Calculated properties

With r2SCAN+rVV10 with HSE06 band edges, we obtain for Br_Se in monoclinic Bi2 Se3 in No. 12 (4i site at (0.43, 0, 0.14)) a (+/0) defect level above the top of the valence band of 0.84 eV and a (+/0) defect level below the bottom of the conduction band of 0.00 eV.
Calculations on Br_Se in rhombohedral Mg4 Se3 Te1 in No. 160 (position 3a, x/a = 0, y/b = 0, z/c = 0.55) with HSE06 yield a (+/0) defect level above the top of the valence band of 2.39 eV and a (+/0) defect level below the bottom of the conduction band of 0.06 eV.
Calculations on Ti_Zr in tetragonal O8 Ti1 Zr3 in No. 121 (4d site at (0, 0.5, 0.25)) with r2SCAN with HSE06 band edges (remark: further charges may be stable) yield a zero-phonon energy for hole capture at a centre of charge -1 of 4.25 eV, a Franck–Condon relaxation energy on hole trapping by the -1 charge state of 0.90 eV, a ⟨ħω⟩ (h⁺ capture, initial q = -1) of 74 meV, a Huang–Rhys factor (lower bound) for hole capture in the -1 charge state of 12.1, a classical nonradiative hole-trapping barrier (defect charge -1 before capture) of 3.11 eV and an emission peak energy for radiative hole capture in charge state -1 of 3.35 eV.
With HSE06, we obtain for the (100) surface of Zn2Sn2SbAs3 in C2 (ending in half a plane of SbAs over ZnSn, from the bulk band edges) a VBM depth below vacuum of 4.99 eV.
Calculations on the (010) surface plane of orthorhombic B3 Cr2 in No. 63 (Cr termination above B) with r2SCAN yield an on-site magnetic moment μ of the outermost Cr atoms of 0.17 μB.
Calculations on the (001) surface plane of tetragonal Ag2 Mg1 Se4 Ti1 in No. 82 (a half-occupied layer of AgMg termination above 2 Se, from the bulk band edges) with HSE06 yield a VBM depth below vacuum of 6.93 eV.
Calculations on the (110) surface plane of orthorhombic O1 Sc4 in No. 64 (2 Sc termination above 2 Sc) with r2SCAN yield a work function φ of 3.47 eV.
Calculations on the (01-11) surface plane of trigonal Ba1 Co1 O2 in No. 152 (a half-occupied layer of Co termination above O) with r2SCAN+U yield an average surface energy of the two slab faces of 0.96 J m⁻², an occupied surface-state energy relative to the VBM of 0.20 eV, a surface LUMO depth below the bulk conduction band minimum of 0.63 eV and an average tensile surface stress (τ_11 + τ_22)/2 of -0.3 N/m.
Calculations on Sb_Sn in berndtite (SnS2) in No. 164 with r2SCAN+rVV10 with HSE06 band edges yield a zero-phonon energy for hole capture at a centre of charge 0 of 1.45 eV, a Franck–Condon relaxation energy on hole trapping by the 0 charge state of 0.40 eV, a ⟨ħω⟩ (h⁺ capture, initial q = 0) of 32 meV, a Huang–Rhys factor (lower bound) for hole capture in the 0 charge state of 12.3, a classical nonradiative hole-trapping barrier (defect charge 0 before capture) of 0.70 eV and an emission peak energy for radiative hole capture in charge state 0 of 1.05 eV.
Calculations on F_O in trigonal Mg1 O5 Zn4 in No. 156 (Wyck. 1b, frac. coords. 1/3 2/3 0.22) with r2SCAN with HSE06 band edges yield a (+/0) defect level above the top of the valence band of 2.67 eV and a (+/0) defect level below the bottom of the conduction band of 0.05 eV.
With r2SCAN with HSE06 band edges, we obtain for MgTa2O6 in Pbcn a Fermi-level limit for hole doping measured upward from the top of the valence band of 2.13 eV.
With r2SCAN+rVV10, we obtain for the (010) surface of HgGeSe in Pmn21 (ending in Hg over Ge, from the bulk band edges) an electron affinity (EA) of 4.25 eV.